AlMe3 adsorbed on TiN(111), with a full layer of O in the places of the next N, and H on one O in three, intact molecule, surface coverage 1.08 nm^-2 | vdW-DF2 (remark: not checked against measurements; an idealized termination) | adsorption energy (against half a free Al2Me6 molecule): -1.00 eV
O_ad on the (10-10) face of Ru, most favorable site, 1.4 O atoms nm⁻² | r²SCAN+rVV10 on rescaled rev-vdW-DF2 geometries (remark: the same calculation in rev-vdW-DF2 missed its lab check on pure metals) | adsorption energy (O taken from gaseous H2O minus H2, negative if exothermic): -0.47 eV
AlCl3 on an a-Si3N4 slab with 4.3 F and 4.3 NH groups per nm², intact molecule, surface coverage 0.86 nm^-2 | HSE06-D3//r²SCAN+rVV10 (remark: not checked against measurements; one small patch, and a learned potential made the glass; the surface is metastable, as it has a lower form) | adsorption energy (against half a free Al2Cl6 molecule): -1.18 eV
AlCl3 on fluorinated α-Al2O3(0001) (5.1 terminal and 5.1 bridging F per nm²), intact molecule, surface coverage 0.73 nm^-2 | ωB97M-V//r²SCAN+rVV10 (remark: not checked against measurements) | adsorption energy (against half a free Al2Cl6 molecule): -0.88 eV
AlCl3/hexagonal La2O3(0001) (clean), intact molecule, surface coverage 0.83 nm^-2 | r²SCAN+rVV10 (remark: not checked against measurements) | adsorption energy (against half a free Al2Cl6 molecule): -2.87 eV
atomic H on the Si-terminated MnP-type RhSi(011) surface, axes b < a < c, 1.3 H atoms/nm², most stable site | r²SCAN+rVV10 on rescaled rev-vdW-DF2 geometries (remark: the same calculation in rev-vdW-DF2 missed its lab check on pure metals) | adsorption energy (H taken from gaseous ½ H2, negative if exothermic): -0.33 eV
clean InN(0001)-(2×2) surface with In adatoms, reaction GaCH3(g) → GaCH3* (adsorption of a growth species), periodic surface cell, 1.30 nm² | HSE06-D3(BJ)//r²SCAN+rVV10 (remark: not checked against measurements) | adsorption energy (negative if bound): -2.69 eV
atomic Cl on the Al-terminated θ-CuAl2(001) surface, most favorable site, 1.4 Cl atoms nm⁻² | r²SCAN+rVV10 on rescaled rev-vdW-DF2 geometries (remark: the same calculation in rev-vdW-DF2 missed its lab check on pure metals) | adsorption energy (Cl taken from gaseous HCl minus ½ H2, negative if exothermic): -1.60 eV
AlMe3 adsorbed on bare Cu2O(111), coverage 0.81 per nm², intact | HSE06-D3//r²SCAN+rVV10 (remark: not checked against measurements; at best metastable, as a reacted form is lower in r2SCAN+rVV10) | adsorption energy (against half a free Al2Me6 molecule): -2.16 eV
AlMe3 adsorbed on fluorinated bixbyite Y2O3(111), with 3.1 bridging F per nm², intact molecule, surface coverage 0.52 nm^-2 | rev-vdW-DF2//r²SCAN+rVV10 (remark: not checked against measurements) | adsorption energy (against half a free Al2Me6 molecule): -1.72 eV
AlCl3/Ge(100) adsorption system, bare p(2×2) substrate with buckled dimers, intact molecule, surface coverage 0.78 nm^-2 | RPBE-D3//r²SCAN+rVV10 (remark: the same calculation in r2SCAN+rVV10 missed its lab check) | adsorption energy (against half a free Al2Cl6 molecule): -0.91 eV
atomic F adsorbate on the Si-terminated Mo3Si (110) facet, most favorable site, 1.5 F atoms nm⁻² | RPBE on rescaled rev-vdW-DF2 geometries (remark: the same calculation in rev-vdW-DF2 missed its lab check on pure metals) | adsorption energy (F taken from gaseous HF minus ½ H2, negative if exothermic): -0.97 eV
AlMe2Cl adsorbed on Ir(111), with a quarter layer of O in fcc hollows (2×2), coverage 0.98 per nm², intact | rev-vdW-DF2 (remark: not checked against measurements; at best metastable, as a reacted form is lower in r2SCAN+rVV10) | adsorption energy (against half a free [AlMe2Cl]2 molecule): -1.25 eV
one Xe atom on free-standing graphene with a ten-atom hole (two fused rings) whose 8 rim atoms each carry one H | RPBE-D3(0) on r²SCAN+rVV10 geometries (remark: r2SCAN+rVV10 missed its lab check on the few such cases measured) | adsorption energy (in its physisorption well, negative if bound): -0.176 eV
trimethylaluminium on clean IrO2(110), intact molecule, surface coverage 0.83 nm^-2 | vdW-DF2 (remark: the same calculation in r2SCAN+rVV10 missed its lab check; the thin slab distorts; at best metastable, as a reacted form is lower in r2SCAN+rVV10) | adsorption energy (against half a free Al2Me6 molecule): -1.12 eV
single NH3 molecule on a free-standing h-BN monolayer with a pore formed by removing one six-membered ring and passivating each of the 6 edge atoms with one H | HSE06-D3(BJ) on r²SCAN+rVV10 geometries (remark: r2SCAN+rVV10 missed its lab check on the few such cases measured; the molecule can also react with the sheet) | adsorption energy (in its physisorption well, negative if bound): -0.208 eV
AlCl3 on dimer-reconstructed diamond(100) (2×1) with a single H on each dimer atom, intact molecule, surface coverage 0.99 nm^-2 | ωB97M-V//r²SCAN+rVV10 (remark: not checked against measurements) | adsorption energy (against half a free Al2Cl6 molecule): 0.16 eV
AlMe3 adsorbed on GaAs(110), with one OH on each top Ga and one H on each top As, intact molecule, surface coverage 0.74 nm^-2 | rev-vdW-DF2//r²SCAN+rVV10 (remark: not checked against measurements; the surface is metastable, as it has a lower form; at best metastable, as a reacted form is lower in r2SCAN+rVV10) | adsorption energy (against half a free Al2Me6 molecule): -0.97 eV
one N2 molecule on free-standing pristine monolayer 1H-MoS2 | HSE06-D3(BJ) on r²SCAN+rVV10 geometries (remark: r2SCAN+rVV10 missed its lab check on the few such cases measured) | adsorption energy (in its physisorption well, negative if bound): -0.141 eV
unpassivated clean AlAs(110) surface, reaction GaCH3(g) → GaCH3* (adsorption of a growth species), periodic surface cell, 1.36 nm² | HSE06-D3(BJ)//r²SCAN+rVV10 (remark: not checked against measurements) | adsorption energy (negative if bound): -2.00 eV
AlMe3 adsorbed on α-cristobalite SiO2(101) with 4.9 F per nm², intact molecule, surface coverage 0.61 nm^-2 | HSE06-D3//r²SCAN+rVV10 (remark: not checked against measurements) | adsorption energy (against half a free Al2Me6 molecule): -0.01 eV
AlMe2Cl adsorbed on Si0.5Ge0.5(100)-(2×1), with one H on each dimer atom, intact molecule, surface coverage 0.82 nm^-2 | r²SCAN+rVV10 in VASP (remark: not checked against measurements; one random arrangement of the alloy) | adsorption energy (against half a free [AlMe2Cl]2 molecule): 0.05 eV
AlMe2Cl-adsorbed Si(111) slab with one Cl atom on each top Si atom, intact molecule, surface coverage 0.87 nm^-2 | RPBE-D3//r²SCAN+rVV10 (remark: not checked against measurements) | adsorption energy (against half a free [AlMe2Cl]2 molecule): 0.24 eV
atomic neon (one atom) on freestanding 1L 1H-MoS2 with one vacancy in the top S sublayer | RPBE-D3(0) on r²SCAN+rVV10 geometries (remark: r2SCAN+rVV10 missed its lab check on the few such cases measured) | adsorption energy (in its physisorption well on the upper side, negative if bound): -0.053 eV